First-principles data

DFT-PBEsol predicts that Ba₃Si₄ (#136) (biaxially strained by +0.75% in the (110) plane) has a strain normal to the (110) plane of -0.597 %.

DFT-r2SCAN predicts that ordered Ga₀.₅Al₀.₅As₀.₅Sb₀.₅ (#156) has a lowest optical phonon at the zone centre (negative if imaginary) of 53.33 cm⁻¹.

MACE-MPA-0 (machine-learned potential) gives K5AuSb2 (R-3m) a formation energy of -0.48 eV/atom.

DFT-PBEsol gives Al₈Cd₂PtNi (#10) (biaxially strained by +0.75% in the (001) plane) a longest distance from Pt to its first shell of neighbours of 2.602 Å and a strain normal to the (001) plane of -0.762 %.